According to HSE06 hybrid DFT, NaTiTaSi2O12S (space group Cc, No. 9) has a computed E_g of 5.1 eV.
At the r2SCAN meta-GGA level, Y5S7 (space group C2/m, No. 12) shows a net spin moment of 0.0 Bohr magnetons per atom.
According to r2SCAN+rVV10, the neutral S vacancy (VS) in ZrAg2Rb2S4 (space group C222, No. 21) (S-rich) has an E_form of 3.2 eV.
According to r2SCAN+rVV10, the (100) surface of La5Sn2Ge (space group Pbam) has a WF of 2.8 eV.
At the r2SCAN meta-GGA level, Tm2C2Te (space group C2/c, No. 15) shows a formation enthalpy of -0.9 eV/atom.
At the the study of adsorption in BEEF-vdW (on RPBE's structures) level, a (101)-oriented SnMgPr surface (space group Pnma, No. 62) (slab: large) shows a σ_BEEF-vdW(ΔE_ads(H)) of 0.12 eV.
At the r2SCAN meta-GGA level, a (011)-oriented Ag2SrGeS4 surface (space group I222, No. 23) shows a specific surface energy of 0.5 J m⁻².
At the DFT (PBEsol) level, HfNbC (space group Pmn21) shows a G of 102 GPa and a Young's modulus of elasticity of 263 GPa.
According to r2SCAN meta-GGA, a (110)-oriented Os5TaHf4 surface (space group P4/mmm, No. 123) has a WF of 4.6 eV.
According to r2SCAN meta-GGA, Ga3BN4 (space group Cm, No. 8) has a V/N of 10 A^3/atom.
At the r2SCAN meta-GGA level, TiBaN2 (space group P4/nmm, No. 129) shows a G of 49 GPa and a Young's modulus of elasticity of 129 GPa.
At the an estimate of Ce³⁺'s light (r2SCAN+U ΔSCF and a learned potential's force constants) level, calcium dihydrogen pyrophosphate (space group C2/c, No. 15) shows an estimated Ce³⁺ Stokes shift of 0.20 eV and a predicted full width at half maximum of each of the two Ce³⁺ emission sub-bands at room temperature of 189 meV.